DFT results

compound  system  theory  remark  average reaction energy from zero to this coverage [eV]
N adsorbed on clean Al(111), coverage 1.2 nm⁻²  reaction N(g) → N(surface), 0.83 nm² surface cell  r²SCAN+rVV10  this method missed its lab check; a rebuilt layer, which a real surface needn't reach  -6.20